First-principles data

| formula | symmetry | case | theory | remark | result |
|---|---|---|---|---|---|
| GaN (gallium(III) nitride) | - | antisite Ga on the N sublattice, total magnetization (μB): 2 for q = 0, 1 for q = -1 | HISS | the carrier changes its orbital on the way; from an extrapolated curve; such barriers missed their lab check, and real ones can be far lower | classical thermal barrier for electron capture from the 1D configuration-coordinate model, starting charge state 0 0.07 eV |
| monoclinic hafnium dioxide | - | Re substituting for Hf, total magnetization (μB): 3 for q = 0, 2 for q = -1 | DD-r2SCAN | such barriers missed their lab check, and real ones can be far lower | classical thermal barrier for electron capture from the 1D configuration-coordinate model, starting charge state 0 0.11 eV; Marcus electron-capture barrier, q = 0 0.09 eV |
| α-Al2O3 | R-3c | Cr on Al's site, net spin 4 μB at charge -1 and 5 μB at charge -2 | r²SCAN | from an extrapolated curve; such barriers missed their lab check, and real ones can be far lower | classical thermal barrier for electron capture from the 1D configuration-coordinate model, starting charge state -1 0.36 eV; Marcus electron-capture barrier, q = -1 0.34 eV |
| 4H-carborundum | - | defect pair of Ga substituting for Si and a vacant C site, h site of Si, k site of C, net magnetization 1 μB in the 0 charge state and 0 μB in the -1 charge state, 0 charge state in a metastable structure | r²SCAN | a lower electronic state was found; such barriers missed their lab check, and real ones can be far lower | classical thermal barrier for electron capture from the 1D configuration-coordinate model, starting charge state 0 0.00 eV; Marcus electron-capture barrier, q = 0 0.00 eV; Marcus barrier for valence-band hole capture by the -1 charge state 1.00 eV |
| β-Si3N4 | P63/m | interstitial Ti, net spin 2 μB at charge +2 and 3 μB at charge +1 | HSE | such barriers missed their lab check, and real ones can be far lower | classical hole capture barrier at charge +1 from the configuration coordinate diagram 2.42 eV |
| beta-gallia | C2/m, No. 12 | C substituting for O, O site, CN = 3 (Ga), d_avg = 1.91 Å, M = 1 μB (q = +3), 0 μB (q = +2), metastable at q = +3 | DD-r2SCAN | it has rearranged away from the named sites; one charge is never the lowest (negative U); from an extrapolated curve; such barriers missed their lab check, and real ones can be far lower | classical thermal barrier for electron capture from the 1D configuration-coordinate model, starting charge state +3 0.39 eV |
| zinc blende GeSi | F4̄3m, No. 216 | Re substituting for Si, atomically ordered alloy, net magnetization 1 μB/cell (q = 0), 0 μB/cell (q = -1) | HISS | such barriers missed their lab check, and real ones can be far lower | classical thermal barrier for electron capture from the 1D configuration-coordinate model, starting charge state 0 1.67 eV; Marcus electron-capture barrier, q = 0 1.82 eV; Marcus barrier for valence-band hole capture by the -1 charge state 2.01 eV |
| InGaZnO4 | P2/m | Mg on Zn's site next to a vacancy of O, with its cations ordered, on the O site with 3 In + 1 Zn neighbours at a mean 2.12 Å, net spin 0 μB at charge +2 and 1 μB at charge +1 | HISS | one charge is never the lowest (negative U); the pair isn't bound at some charges; from an extrapolated curve; such barriers missed their lab check, and real ones can be far lower | classical thermal barrier for electron capture from the 1D configuration-coordinate model, starting charge state +2 0.02 eV; Marcus electron-capture barrier, q = +2 0.03 eV; Marcus barrier for valence-band hole capture by the +1 charge state 1.18 eV |